hexagonal GaN, Tiᵢ, with the pure elements as reservoirs by r2SCAN with HSE06 band edges (remark: a lower state may be missing; an unsure finite-size correction; not checked against measurements) -> defect formation energy at mid-gap 3.37 eV, equilibrium charge state for a mid-gap Fermi level 3 e
reaction Ru(cyclo[C(CHCH3)CHCHCHCH])(EtCp)* → Ru(EtCp)* + cyclo[C(CHCH3)CHCHCHCH]* on Al-terminated RuAl(100) by optB88-vdW//rev-vdW-DF2 (remark: the same calculation in rev-vdW-DF2 missed its lab check; a bond is so stretched that an adsorbate may be little more than its pieces) -> activation barrier relative to the adsorbed reactant 0.08 eV
the gas-phase dissociative electron attachment e⁻ + CH2=CHCN → C2H3⁻ + CN, parent molecule: acrylonitrile by PBE0-D3(BJ)//ωB97X-D3(BJ) (remark: not checked against measurements) -> thermodynamic threshold (T = 0 K) 5.27 eV
β-Si₃N₄(0001) (6.0 OH/nm², 6.0 NH/nm²), ordered monolayer of the aminosilane C14H16F17NSi (O-H* + R-SiMe2(NMe2) → O-SiMe2R* + HNMe2, R = 1H,1H,2H,2H-perfluorodecyl), 2 molecules per nm², 1 per cell by BEEF-vdW on rev-vdW-DF2 geometries (remark: this kind of calculation missed its lab check; such changes were mostly too negative) -> WF shift vs. uncoated substrate (flat-band vacuum-level step) -0.12 eV
bixbyite In₂O₃(111) with a bridging hydroxyl coverage of 3.4 OH/nm², reaction O-H* + SiH(NMe2)3 → O-SiH(NMe2)2* + HNMe2 (first ligand exchange), 1.78 nm² cell by transition-state theory on HSE06-D3(BJ)//r2SCAN+rVV10 (remark: r2SCAN+rVV10 missed its lab check on barriers) -> log10 of the rate coefficient in s⁻¹ for crossing the barrier out of the adsorbed state at 100 °C 5.4, log10 of the rate coefficient in s⁻¹ for crossing the barrier out of the adsorbed state at 200 °C 6.8, log10 of the rate coefficient in s⁻¹ for crossing the barrier out of the adsorbed state at 300 °C 7.7, log10 of the rate coefficient in s⁻¹ for crossing the barrier out of the adsorbed state at 400 °C 8.3
underdense amorphous InGaZnO₄ of density 5.53 g/cm³, O atom (bonded to 1 In and 2 Ga; 3.13 Å from the defect) at an O vacancy (charge 0; the missing O was bonded to 4 In; nearest metals In at 2.0 Å, In at 2.1 Å, In at 2.5 Å, In at 2.5 Å and Ga at 3.5 Å) by HSE06 on r2SCAN geometries (remark: such values missed their lab check; a learned potential made the glass) -> electric quadrupole coupling constant C_Q of the O-17 nucleus 6.28 MHz
the reaction MoO2Cl2* → MoOCl2* + O* on Mo(110) precovered with 10.7 H per nm², 1.12 nm² cell by optB88-vdW//rev-vdW-DF2 (remark: the same calculation in rev-vdW-DF2 missed its lab check on clean surfaces' barriers; the layer rearranges into a higher form than its reference, and a lower one may exist; it may split as it lands) -> activation barrier relative to the adsorbed reactant 0.22 eV
SiH2(NEt2)2 adsorbed on chlorinated monoclinic HfO2(-111), with 2.3 terminal Cl and 6.9 bridging Cl per nm², coverage 0.57 per nm², intact by RPBE-D3//r2SCAN+rVV10 (remark: not checked against measurements) -> adsorbate binding energy Eb (more negative = stronger binding) -0.66 eV
formation of ZrF₃(OP(O)(OH)₂) and Zr(OH)₄ from H₃PO₄ and Zr(OH)₃(OZrF₃) in water, undissociated molecules at 1 mol/L in pure water, no explicit solvent by ωB97M-V/C-PCM//B3LYP-D4 (remark: checked against only a few measurements) -> ΔG_rxn at 25 °C 14.9 kJ/mol
gas-phase reaction GeH3(OMe) → GeH4 + HCHO by transition-state theory on r2SCAN-D4//PBE0-D3(BJ) (remark: not checked against measurements; a structure keeps a stray imaginary mode) -> log10[k∞(200 °C)/s⁻¹] -16.7, log10[k∞(300 °C)/s⁻¹] -11.5, log10[k∞(400 °C)/s⁻¹] -7.9
indium gallium oxide (amorphous, 2 In per 1 Ga), In atom (bonded to 6 O at 2.09 to 2.46 Å), defect-free, quenched sample 1 by r2SCAN with semicore states (remark: such values missed their lab check, which had only other elements; a learned potential made the glass) -> nuclear quadrupole interaction constant C_Q(¹¹⁵In) 307 MHz
F in place of one Si atom 5.4 Å below the Si-terminated C49-TiSi2(021) surface, axes a < c < b by rev-vdW-DF2 (remark: the real surface would probably be partly covered by its own adatoms) -> vertical offset of F above the highest atoms of the clean substrate -5.01 Å, Δr(F) relative to the lattice site 0.60 Å, F–Ti nearest-neighbour distance 2.11 Å, F–Si nearest-neighbour distance 2.48 Å, Bader charge of the fluorine atom -0.82 e, maximal displacement magnitude among host atoms 0.30 Å
low-density amorphous SiO₂, one Kr atom, at one cell's lowest site, centred 3.35 Å from the nearest atom of the undisturbed glass, closest contact Kr to O 3.38 Å, at rest by r2SCAN+rVV10 (remark: the glass is a bond-switching model) -> krypton partial charge from Bader analysis 0.01 e, displacement of the most displaced atom of the amorphous host 0.03 Å, glass strain energy 0.00 eV
amorphous In-Ga-Zn-O (In:Ga:Zn = 2:1:1), O atom (bonded to 2 In, 1 Ga and 1 Zn; 3.11 Å from the defect) at an O vacancy (charge +2; the missing O was bonded to 2 In and 1 Zn; nearest metals In at 2.5 Å, In at 2.5 Å, Zn at 2.6 Å, Ga at 2.7 Å and Ga at 3.4 Å) by LAK on r2SCAN geometries (remark: such values missed their lab check; a learned potential made the glass; the sign means little, as η is near 1) -> electric quadrupole coupling constant C_Q of the O-17 nucleus 2.04 MHz
face-centered cubic Au, diffusion of Au-site Pd via Au vacancies, path: the lowest for long-range travel by r2SCAN meta-GGA -> diffusion energy barrier 0.96 eV
S-doped (10-11)[1-210] symmetric tilt grain boundary in hcp Ru, substituting for Ru, 2.53 solute atoms per nm² by r2SCAN + Landauer transport (remark: this method missed its lab check on pure metals' clean boundaries; may not be converged) -> solute contribution to the specific grain boundary resistance 0.31 fΩ m², RA product 0.595 fΩ m², average reflection probability R 49.1 %, area-normalized Landauer conductance 0.8261 ×10¹⁵ S/m²
single Cu adatom at a close-packed step on Cu(100) with 50% Sn in the edge row, at every other site by RPBE (remark: the same calculation in r2SCAN+rVV10 missed its lab check on metal adatoms; the adatom is metastable, as it's lower once it enters or rearranges the surface; the added element's arrangement is assumed) -> adsorption energy at the base of the step, with respect to an isolated atom (negative means binding) -2.798 eV
dissociative electron capture by gaseous RhClBr₂ to give RhBr₂ + Cl⁻ by B2GP-PLYP-D3(BJ)//ωB97X-D3(BJ) (remark: not checked against measurements; a ground state's spin is unsure) -> thermodynamic threshold (T = 0 K) -1.01 eV
the gas-phase dissociation Si(iPr)F3 → Si(iPr)F2 + F by CCSD(T)//ωB97X-D3(BJ) (remark: not checked against measurements) -> bond dissociation energy at 0 K 7.08 eV
gas-phase dissociation PhCN⁺ → C7H4N (SMILES N#Cc1[c]cccc1) + H⁺, parent molecule: benzonitrile by ωB97M-V//ωB97X-D3(BJ) (remark: not checked against measurements) -> energy change on dissociation at 0 K 8.78 eV
gas-phase dissociation Ti(NCO)(OMe)3 → Ti(NCO)(OMe)2 + OCH3 by ωB97M-V//ωB97X-D3(BJ) (remark: not checked against measurements) -> bond dissociation energy at 0 K 3.85 eV
N₂O at bare θ-TaN(0001) with Ta termination, coverage 1.12 per nm², intact by rev-vdW-DF2 (remark: the surface is metastable, as it has a lower form; at best metastable, as a reacted form is lower in r2SCAN+rVV10) -> minimum N-Ta distance between adsorbate N and surface Ta 2.10 Å
alpha-Al₂O₃ (R-3c, rhombohedral), Znᵢ by r2SCAN meta-GGA -> shortest Zn–O bond length, q = +2 1.99 Å, shortest Zn–O bond length, q = 0 1.99 Å, shortest Zn–O bond length, q = -2 2.00 Å
an extra Al atom in amorphous Y2O3, charge +3, Fermi level at mid-gap, mean over cells' lowest sites by DD-PBE0 on r2SCAN geometries (remark: not checked against measurements; a learned potential made the glass; the glass settled further in some cells) -> formation energy with μ_Al set to the energy of an isolated Al atom -7.70 eV